Q: What does MACE-MPA-0 (machine-learned potential) give for the (10-10) surface of CoCu (space group P-3m1) (8.7 Å film)?
A: The surface energy σ is 1.78 J/m2.

Measurements on PbSe (Fm-3m) find a = 6.122 Å (cubic).
Q: What does GGA-PBE give for rocksalt lead selenide (space group Fm-3m)?
A: The unit-cell parameter a is 6.208 Å.

Q: What does GGA-PBE give for the (0001) surface of NbGe2 (space group P6222) (9.1 Å film)?
A: The mean nearest-neighbour distance is 2.641 Å, the film thickness (nucleus to nucleus) is 7.093 Å and the closest atom–atom distance is 2.592 Å.

Q: What does PBE+D4 give for In2NAs (space group P3m1)?
A: The density of states within about 0.2 eV of the Fermi energy is 0.193 states/eV per atom.

Q: What does PBE+D3(BJ) give for a (110) slab of disilicon dinitride oxide (space group Cmc2_1) (d_slab = 14.2 Å)?
A: The CBM depth below vacuum is 2.97 eV.

Q: What does GGA-PBE give for VGe2Sb (space group R3m) (remark: doubtful: it includes the strain energy of another functional's geometry)?
A: The formation energy from the elements is 0.23 eV/atom.

Task: estimate the MACE-MPA-0 (machine-learned potential) result for In3NPAs (space group P3m1).
Answer: volume per atom 23.6 A^3/atom

Q: What does MACE-MPA-0 (machine-learned potential) give for a (11-20) slab of L11 PtCo (d_slab = 5.4 Å)?
A: The surface energy σ is 2.01 J/m2.

Q: What does PBEsol+D3(BJ) give for As substituting for Ge (As_Ge) (next to 3 Ge and 1 Si) in Ge3Si2C (space group P3m1) (1-in-12 replacement)?
A: The density of states within about 0.4 eV of the Fermi energy is 0.137 states/eV per atom.

Q: What does PBE+D2 give for a (110)-cut slab of cadmium oxide (thickness ~14 Å, Cu replacing the outermost Cd atoms)?
A: The computed band gap Eg is 0.00 eV.

Q: What does GGA-PBEsol give for a (010) slab of NiCu5 (space group Cmmm) (d_slab = 21.2 Å)?
A: The work function is 4.79 eV.

Task: estimate the r2SCAN meta-GGA result for CoNi2PdSi8 (space group Pmm2).
Answer: volume per atom 13.5 A^3/atom